{"compound": "Ge2SeS", "system": "nanosheet", "method": "LDA+SOC", "remark": "doubtful: it includes the strain energy of another functional's geometry", "mixing enthalpy ΔH_mix with respect to GeSe and GeS in the same 2D structure [meV/atom]": 5.428}